First-principles data

Task: estimate the MS2 result for LuTaO4 (P21) (remark: doubtful: it includes the strain energy of another functional's geometry).
Answer: enthalpy of formation -3.39 eV/atom

Q: What does rev-vdW-DF2 give for monoclinic NbVSe<sub>4</sub> (#14) (non-spin-polarized)?
A: The electronic density of states near the Fermi level (within about 0.4 eV) is 0.801 states/eV per atom.

Q: What does PET-OMat-S (machine-learned potential) give for cubic Co<sub>4</sub>WMo (#216)?
A: The Voigt–Reuss–Hill shear modulus is 123.6 GPa, the isotropic Young's modulus in the Voigt–Reuss–Hill (VRH) scheme is 311.1 GPa, the elastic constant C<sub>11</sub> is 374.2 GPa, the elastic constant C<sub>12</sub> is 134.6 GPa, the elastic constant C<sub>44</sub> is 126.2 GPa and the Poisson's ratio ν<sub>H</sub> in the Hill approximation is 0.258.

Task: estimate the PBE result for rhombohedral Cd<sub>5</sub>STe<sub>4</sub> (#160).
Answer: enthalpy of formation -0.46 eV/atom

Task: estimate the PBEsol result for orthorhombic ZrHfO<sub>4</sub> (#59) (strained +4.5% in shear between [100] and [001]).
Answer: calculated bandgap 4.18 eV

Task: estimate the mBJ result for tetragonal TiHfSiGeO<sub>8</sub> (#119).
Answer: calculated bandgap 3.64 eV

Q: What does HSE06 give for trigonal InScYN<sub>3</sub> (#156) (-3% strain applied along the [0001] axis)?
A: The calculated bandgap is 2.25 eV.

Q: What does PET-MAD-S 1.6 (machine-learned potential) give for rhombohedral PbGeSi<sub>4</sub>N<sub>8</sub> (#160)?
A: The mean atomic volume is 9.6 Å^3/atom.

Q: What does PET-OMat-S (machine-learned potential) give for trigonal Pb<sub>3</sub>S<sub>2</sub>Se (#156) (remark: doubtful: it relaxed to a cell whose proportions differ from the given one's by over 8%; without LO-TO splitting)?
A: The maximum zone-center phonon frequency (no LO-TO splitting) is 218 1/cm.

Q: What does r2SCAN give for orthorhombic Pt<sub>2</sub>MoW (#25)?
A: The enthalpy of formation is -0.30 eV/atom.

Task: estimate the r²SCAN+D3(BJ) result for tetragonal RbCsF<sub>2</sub> (#123).
Answer: CBM effective mass 0.45 m₀

Task: estimate the r2SCAN result for Cu2GaAlO4 (P-3m1) (+3% biaxial strain in the (0001) plane, other dimensions held) (remark: without LO-TO splitting).
Answer: maximum zone-center phonon frequency (no LO-TO splitting) 753 1/cm